1. NaAg2Cu3Cl6 in P31m: PBEsol E_form -0.62 eV per atom
2. pyrite-type PdSe2, (001) surface, 9.3 Å thick film: PBE nearest-neighbor distance averaged over all atoms 2.474 Å, film thickness measured between the outermost atomic centers 7.872 Å, separation of the closest pair of atoms 2.403 Å